DFT results

DFT (PBEsol) run on Cu grain-boundary diffusion in fcc Ir along the Σ5 (310)[001] symmetric tilt boundary (remark: the same calculation in r2SCAN missed its lab check) finished: activation energy for migration of the Cu–vacancy pair on Ir sites along [001] = 1.47 eV, activation energy for migration of the Cu–vacancy pair on Ir sites along [1-30] = 1.50 eV, Cu interstitial(cy) migration barrier along [001] = 1.82 eV, Cu interstitial(cy) migration barrier along [1-30] = 1.77 eV